compound	symmetry	system	method	remark	result
carbon	Fd-3m, #227	V_C–Si_C complex, charge 0, spin 1, about D3d symmetry, nucleus: C with 4 C at 1.52 to 1.55 Å, 1.52 Å from the atom with the most spin, mean of 12 alike	HSE06	-	A_iso(¹³C) -2.64 MHz; axial component b of the carbon-13 hyperfine tensor (A∥ = a + 2b) 1.02 MHz; local spin population from Voronoi analysis 0.009 electrons; atomic s spin population ρ_s (PAW sphere) -0.001 electrons; l = 1 component of the spin population in the atom's PAW sphere 0.006 electrons
amorphous In-Ga-Zn oxide (In:Ga:Zn = 2:1:1)	-	O atom (bonded to 1 In, 1 Ga and 1 Zn; 2.76 Å from the defect) at interstitial H (charge -1; as H on metal; nearest metals Ga at 1.6 Å, In at 2.6 Å, Ga at 2.7 Å, Zn at 2.7 Å and Ga at 2.8 Å)	r2SCAN	such values missed their lab check; a learned potential made the glass; usually not the lowest form at this charge	¹⁷O NMR quadrupolar coupling parameter C_Q 5.25 MHz; electric-field-gradient (EFG) asymmetry η 0.69
a shorted capacitor of polar (Pca21) Hf0.5Zr0.5O2 (001) between RuAl(110) electrodes	-	8 cation planes thick, ordered alloy, CsCl-type RuAl strained to fit the film, abrupt single-domain model, polarization counted from cubic fluorite, with 1/2 O removed and 1/2 N added for each outermost cation at its top interface, polarized toward the top interface, at the interface that the polarization points toward	r²SCAN+rVV10	not checked against measurements	interfacial O–Ru contact density (O in the film, Ru in the electrode) 2.5 per nm²; shortest O(film)–Ru(electrode) distance 2.13 Å; average O(film)–Ru(electrode) bond length 2.17 Å; interfacial N–Ru contact density (N in the film, Ru in the electrode) 7.6 per nm²; shortest N(film)–Ru(electrode) distance 2.14 Å; average N(film)–Ru(electrode) bond length 2.18 Å
gas-phase dissociation MgCp(OSiMe3) → MgCp + OSiMe3	-	-	B2GP-PLYP-D3(BJ)//ωB97X-D3(BJ)	not checked against measurements	D_0 5.08 eV
reaction SiCl4* → SiCl3* + Cl* on Si-terminated MnP-type RhSi(011) (axes b < a < c) precovered with 10.1 F per nm²	-	cell cross-section 1.58 nm^2	harmonic transition-state theory on rev-vdW-DF2	this method missed its lab check on clean surfaces' barriers; the layer has a lower arrangement that the search missed; the saddle has no imaginary mode on a rigid slab; the surface itself rearranges; counts from the reactant's rearranged layer; the top may be too high, as its layer is in a higher form than the reactant's; may include a further rebuilding of the surface; the saddle is mainly another motion than the bond's breaking; may be too fast, as any rise to the separated fragments isn't counted	log10 of the unblocked reaction probability per gas-surface encounter at 300 °C (no blocking by the layer) -18.9
the reaction HfHCl2* → HfCl2* + H* on Hf/N-terminated HfN(100)	-	-	optB88-vdW//rev-vdW-DF2	the same calculation in rev-vdW-DF2 missed its lab check	intrinsic activation energy of the surface step, from the adsorbed reactant 0.74 eV
the reaction CH2NH* → CH2N* + H* on Al-terminated D023-ZrAl3(110)	-	-	r²SCAN+rVV10//rev-vdW-DF2	the same calculation in rev-vdW-DF2 missed its lab check	intrinsic activation energy of the surface step, from the adsorbed reactant 1.18 eV; transition-state energy referenced to the vapor-phase reactant -0.73 eV
amorphous In-Ga-Zn-O (In:Ga:Zn = 1:3:2)	-	Ga atom (bonded to 5 O at 1.89 to 1.98 Å), quenched, defect-free, sample ID 6	LAK on r²SCAN geometries	such values missed their lab check; a learned potential made the glass	⁷¹Ga C_Q 14.6 MHz
bilayer of H-WSTe (S-W-Te from the bottom) on H-WSTe (Te-W-S from the bottom) in AbA CbC stacking	-	stacking order: bottom → top, anions: uppercase	rev-vdW-DF2	not checked against measurements	calculated electronic band gap 0.40 eV
rearranged form of amorphous Al2O3 with F, then modified (O replaced by 2 F: 0.9 per nm²)	-	recoil ejection of AlF from the surface, kick along the outward normal to the group AlF as a whole with ligands that it shared with its neighbours, which has 3 Al-O, 1 Al-F and 1 F-Al bonds to the surface and whose Al lies 3.95 Å below the highest atom, 1.11 nm² cell at 0 K	PBEsol on r²SCAN geometries	not checked against measurements; a learned potential made the glass	energy cost of removing a neutral AlF group with both fragment and surface held rigid 13.44 eV
hydroxylated MgO(111), with 13.1 bridging OH per nm²	-	reaction O-H* + O-Mg(EtCp)* → (O)2Mg* + EtCpH (later ligand exchange; following O-H* + Mg(EtCp)2 → O-Mg(EtCp)* + EtCpH; the grafted Mg is bonded to one O and two OH of the surface), slab area 0.91 nm² per cell	RPBE//r²SCAN+rVV10	r2SCAN+rVV10 missed its lab check on barriers; no saddle was found	activation energy 1.63 eV
Ti2CN	I41/amd, #141	Pd_Ti defect, ordered phase of the alloy	r2SCAN	-	Bader charge on Pd 0.42 e; magnetic moment on the Pd atom 0 μB; relaxation volume ΔV_rel 3.6 Å3; minimum Pd-C distance 2.03 Å; minimum Pd-N distance 2.35 Å
indium gallium zinc oxide	R3m, #160	Pt_i defect, using elemental reference phases for the atomic chemical potentials	HSE06	a lower state may be missing; a hybrid suits this metal reservoir poorly; not checked against measurements	E_f(q = +2, E_F = E_VBM) -0.35 eV; E_f(q = 0, E_F = E_VBM) 4.48 eV
gaseous LaH(NMe2)2⁺	-	doublet, cation of: bis(dimethylamido)hydridolanthanum	ωB97X-D3(BJ)	-	zero-point vibrational energy 4.534 eV
solid Ag2(C10H19N2)2 (C10H19N2 has SMILES CC(C)(C)N=C1CCC(C)(C)[N-]1)	-	crystal of discrete molecules packed in P21/c, 2 f.u. in the primitive cell	r²SCAN-D4//rev-vdW-DF2	the same calculation in rev-vdW-DF2 missed its lab check on differences between like compounds; melting and decomposition are ignored; this method overstates metal-organics' vapor pressures, on average over tenfold; a very soft mode may overstate the entropy and pressure	log10 of the vapor pressure in Pa at 25 °C -7.8; log10 of the vapor pressure in Pa at 200 °C 1.6; log10 of the vapor pressure in Pa at 250 °C 3.1; log10 of the vapor pressure in Pa at 300 °C 4.4; sublimation temperature at 1 Torr vapor pressure 489 K
lone Ni adatom on 3% biaxially compressed W(110)	-	-	PBEsol	not checked against measurements	ΔE_hop, easy direction 0.512 eV
rutile GeO2	P42/mnm	Cu on Ge's site, charge -2, spin 1/2, about C2h symmetry, nucleus: Ge with 6 O at 1.80 to 1.93 Å, 2.83 Å from the atom with the most spin, mean of 2 alike	DD-PBE0 on HSE06 geometries	the isotropic part lacks core polarization	⁷³Ge Fermi contact hyperfine interaction 3.65 MHz; b(⁷³Ge) (hyperfine tensor with A∥ = a + 2b) 0.10 MHz
SiHCl3 adsorbed on a free monolayer of WSe2	-	coverage 0.66 per nm², intact	r²SCAN+rVV10	not checked against measurements	E_ad (negative values indicate attraction to the surface) -0.37 eV
amorphous Ga2O3	-	Ga atom (bonded to 4 O at 1.80 to 1.90 Å) (the higher in coupling of 2 such), quenched, defect-free, sample ID 8	r²SCAN with semicore states	such values missed their lab check; a learned potential made the glass	⁷¹Ga C_Q 21.3 MHz
ditantalum nitride	P-31m, #162	Sb_N defect, most favorable crystallographically distinct site	r2SCAN	not checked against measurements	E_sol(Sb) vs. bulk Sb and N2 10.06 eV
P monomer on Pd(111)	-	-	PBEsol	not checked against measurements	E_b of the adatom relative to the free atom (negative = bound) -5.991 eV
α-cristobalite SiO2(101) with 4.9 single silanols per nm²	-	band of the Si-O stretch of OH bonded to Si (mixed with the bend of OH bonded to Si; motion of the slab's own bonds; 7 modes per cell) at the reacting site before the step O-SiMe3* + Al2Me6 → O-Al2Me5* + SiMe4 (earlier: SiMe3(NMe2) binds at O-H and loses NMe2 as HNMe2), 1.6 nm² cell	r²SCAN+rVV10	-	d_avg of the bonds involved in the stretching mode 1.631 Å; interatomic force constant along the bond axis, from the Cartesian Hessian 26.2 eV/Å²; portion of the band attributable to the stated motion 58 %
−3.0% biaxially strained clean GaAs(110)	-	neutral Si atom on Ga's site, periodic surface cell, 1.27 nm²	r²SCAN+rVV10	this method missed its lab check	segregation energy from the sixth atomic layer to the top atomic layer, negative if favourable -0.75 eV; segregation energy, 6th atomic layer → 2nd atomic layer (negative = favourable) -0.39 eV; E(layer 3) − E(layer 6) -0.34 eV; segregation energy from the sixth to the fourth atomic layer, negative if favourable -0.15 eV
reaction Cu(P(CH3)3)(Cp)* → Cu(cyclo[CCHCHCHCH])(P(CH3)3)* + H* on Al/Cu-terminated θ-CuAl2(101)	-	-	harmonic transition-state theory on rev-vdW-DF2	this method missed its lab check on barriers; a bond is so stretched that an adsorbate may be little more than its pieces	log10 of the rate constant of the forward reaction in s⁻¹ at 200 °C 2.0; log10 of the rate constant of the forward reaction in s⁻¹ at 300 °C 3.9; log10 of the rate constant of the forward reaction in s⁻¹ at 400 °C 5.2